Simulation summary

- Zr6N5 (C2/m): PET-MAD-S 1.6 (machine-learned potential) lowest optical phonon at the zone centre (negative if imaginary) 155.5 cm⁻¹
- ScCo4Sn2Ge4(001) surface (I-42m, tetragonal), d_slab = 12.4 Å: HSE06 hybrid DFT (remark: doubtful: it includes the strain energy of another functional's geometry) surface energy 1.48 J/m²
- TaRu3Al2 (P4/mmm, tetragonal): PET-MAD-S 1.6 (machine-learned potential) lowest optical phonon at the zone centre (negative if imaginary) 100.4 cm⁻¹
- RbIF(001) surface (I4/mmm, tetragonal), d_slab = 10.3 Å: r2SCAN meta-GGA mean distance to the nearest neighbour 2.856 Å, distance between the film's outermost nuclei 8.788 Å
- NaInSi2O6 clinopyroxene(001) surface, d_slab = 10.3 Å: DFT (PBEsol) electron affinity 4.58 eV
- TcF2Cl2 (Cmmm, orthorhombic), neutral point defect Cl_Tc, 30-atom cell, chemical potentials of the pure elements: HSE06 hybrid DFT (remark: doubtful: it includes the strain energy of another functional's geometry) formation energy 6.92 eV
- BaPtTeO6(11-20) surface (P312, trigonal), d_slab = 7.9 Å: HSE06 hybrid DFT (remark: doubtful: the cells may differ in a second way, such as a distortion that only some of them made, so their differences needn't come from the stated change) calculated smallest direct gap 2.147 eV
- Sc3Mn2IrGe3 (Amm2): N12 volume 15.5 Å³ per atom
- RbLi2BiCl6(11-20) surface (R-3, rhombohedral), d_slab = 6.6 Å: DFT (PBEsol) (remark: doubtful: the cells may differ in a second way, such as a distortion that only some of them made, so their differences needn't come from the stated change) distance between the film's outermost nuclei 6.002 Å
- NbFeGe(010) surface (Pnma, orthorhombic), d_slab = 7.6 Å: DFT (PBEsol) density of states within about 0.2 eV of the Fermi level 0.857 states/eV per atom, spin polarisation near the Fermi level -7.16 %, largest spin moment on one atom 2.274 μB
- AlBN2 (Pc), (010) surface, 16.9 Å film: BLYP ionization potential 4.82 eV
- Nb8CN4 (P4/mmm, tetragonal), point defect Si_C, site fraction 1/4: r2SCAN meta-GGA density of states within about 0.4 eV of the Fermi level 0.613 states/eV per atom
- Sc2RuCo(110) surface (Fm-3m, cubic), d_slab = 6.6 Å: HSE06 hybrid DFT density of states within about 0.2 eV of the Fermi level 0.678 states/eV per atom
- NbV6Mo2, slab cut parallel to the (001) plane, slab thickness of about 9 Å, indexed in the ordered cell, V atoms nearest the surface replaced with Cr: r2SCAN meta-GGA calculated band gap 0.00 eV
- Sc4IrAl3 (Pmmm, orthorhombic), neutral point defect Sc_Ir, 32-atom cell, chemical potentials of the pure elements: MS-B86bl (remark: doubtful: it includes the strain energy of another functional's geometry) formation energy 3.03 eV
- LaZr2NbO8 (I-4, tetragonal), neutral point defect Nb_Zr (4-fold site), supercell of 24 atoms: r2SCAN meta-GGA mean outward shift of the defect site's first shell of neighbours -0.160 Å, largest shift of a host atom 0.222 Å